transition-state theory on r²SCAN+rVV10 predicts that the reaction Ru(C6H6)(chd) → Ru(chd)* + C6H6* (Ru(C6H6)(chd) = (benzene)(1,3-cyclohexadiene)ruthenium) at a full inhibitor layer of bis(dimethylamino)dimethylsilane (bound by SiMe2(NMe2)2 → SiC4H12N* + C2H6N*; 1.1 per nm²) on bare TiN(100) surface (1.78 nm² periodic slab, gas held at 10 Pa) (remark: not checked against measurements; a by-product's leaving isn't counted; an unconfirmed saddle; its electronic state is in doubt; the product can fall back, so it assumes a further step that takes 1 s; with estimated vibrations) has a log10 of the net rate per site in s⁻¹ at 150 °C, for this reaction in the absence of competing ones of -13.3, a log10 of the net rate per site in s⁻¹ at 250 °C, for this reaction in the absence of competing ones of -11.0 and a log10 of the net rate per site in s⁻¹ at 350 °C, for this reaction in the absence of competing ones of -10.3.
r²SCAN-D4/SMD//B3LYP-D4 with 12 explicit outer waters gives the aqueous equilibrium [LaF4(H2O)3]⁻ ⇌ [LaF4(OH)(H2O)]²⁻ + H2O + H⁺ (remark: the same calculation in ωB97M-V/SMD missed its lab check; the method's mean absolute error on like measurements is 2.6 log units) an acidity constant pK_a at 25 °C of 16.4.
PBEsol predicts that tetragonal (P42/nmc) ZrO2 with Ca on 6.25% of the cation sites and W on 6.25% of the cation sites (stress-free, one quasi-random Zr28Ca2W2O64 cell) (remark: not checked against measurements) has a one third of the trace of the optical dielectric tensor of 5.53.
harmonic transition-state theory on optB88-vdW//rev-vdW-DF2 predicts that loss of one Cl atom from adsorbed SiCl2CH3 to the surface, forming SiClCH3* and Cl*, on Si-terminated TiSi2 (C54) (111) (remark: the same calculation in rev-vdW-DF2 missed its lab check on barriers) has a base-10 logarithm of the forward reaction rate constant in s⁻¹ at 200 °C of 11.0, a base-10 logarithm of the forward reaction rate constant in s⁻¹ at 300 °C of 11.3, a base-10 logarithm of the forward reaction rate constant in s⁻¹ at 400 °C of 11.5 and a log10 k_b (s⁻¹ per site, unit coverages) at 300 °C of 12.1.